When Cd(OH)Br [#186] is calculated with HSE06, the calculated band gap Eg is 2.89 eV.